At the r²SCAN+rVV10 level, the reaction Al-O + H2O → Al-OH + H-O of one molecule with one Al-O bond in amorphous Al2SiO5 network (product side, one reacting bond of 1.92 Å picked for a low-energy TS, attacked Al centre bearing 5 O, departing O bearing 3 Al at 124° and 127° to the reacting bond) (remark: a learned potential made the glass; other bonds change too) shows an Al–O distance (attacked atom to leaving atom) of 2.61 Å, a distance from the molecule-derived O to the attacked Al site of 1.86 Å, a distance between the O of the molecule and the transferred H of 3.13 Å and a distance between the leaving O and the transferred H of 1.01 Å.
According to r²SCAN+rVV10, the reaction Al-O + NH3 → Al-NH2 + H-O of one molecule with one Al-O bond in amorphous Al2O3 network (with the unreacted molecule adjacent to a single typical 1.77 Å bond, target Al 4-fold coordinated by O, leaving O 3-fold by Al at 115° and 118° to the bond) (remark: a learned potential made the glass; other bonds change too) has an Al–O distance (attacked atom to leaving atom) of 1.76 Å, a distance from the molecule-derived N to the attacked Al site of 3.08 Å, a distance between the N of the molecule and the transferred H of 1.03 Å and a distance between the leaving O and the transferred H of 2.42 Å.
At the r²SCAN+rVV10 level, the reaction Al-O + NH3 → Al-NH2 + H-O of one molecule with one Al-O bond in amorphous Zr2Al2O7 (at one 1.96 Å bond picked as typical, with the attacked Al bonded to 5 O, and the leaving O to 1 Al and 2 Zr at angles of 102° and 139° to the bond, in the product) (remark: a learned potential made the glass; other bonds change too; the attacked bond doesn't fully break) shows an Al–O distance (attacked atom to leaving atom) of 2.39 Å, a distance from the molecule-derived N to the attacked Al site of 1.91 Å, a distance between the N of the molecule and the transferred H of 3.71 Å and a distance between the leaving O and the transferred H of 0.99 Å.
According to r²SCAN+rVV10, the reaction Al-O + H2O → Al-OH + H-O of one molecule with one Al-O bond in amorphous MgAl2O4 network (at one 1.84 Å bond picked for a low transition state, with the attacked Al bonded to 5 O, and the leaving O to 2 Al and 1 Mg at angles of 94° and 141° to the bond, in the product) (remark: a learned potential made the glass; other bonds change too) has an Al–O distance (attacked atom to leaving atom) of 2.40 Å, a distance from the molecule-derived O to the attacked Al site of 1.79 Å, a distance between the O of the molecule and the transferred H of 3.75 Å and a distance between the leaving O and the transferred H of 0.99 Å.
According to r²SCAN+rVV10, the reaction Al-O + HF → Al-F + H-O of one molecule with one Al-O bond in amorphous HfAl2O5 network (product structure, from one representative bond of length 1.84 Å between the attacked Al (bound to 6 O) and the departing O (bound to 3 Al, at 98° and 105° to the bond)) (remark: a learned potential made the glass; other bonds change too; the molecule splits at another bond first; the attacked bond doesn't fully break) has an Al–O distance (attacked atom to leaving atom) of 2.13 Å, a distance from the molecule-derived F to the attacked Al site of 1.82 Å, a distance between the F of the molecule and the transferred H of 3.58 Å and a distance between the leaving O and the transferred H of 0.98 Å.
At the r²SCAN+rVV10 level, the reaction Al-O + H2O → Al-OH + H-O of one molecule with one Al-O bond in amorphous Al3O3N network (at one 1.72 Å bond picked as typical, with the attacked Al bonded to 3 O and 1 N, and the leaving O to 3 Al at angles of 109° and 144° to the bond, with the molecule beside it, before it reacts) (remark: a learned potential made the glass; other bonds change too) shows an Al–O distance (attacked atom to leaving atom) of 1.70 Å, a distance from the molecule-derived O to the attacked Al site of 2.91 Å, a distance between the O of the molecule and the transferred H of 1.02 Å and a distance between the leaving O and the transferred H of 3.38 Å.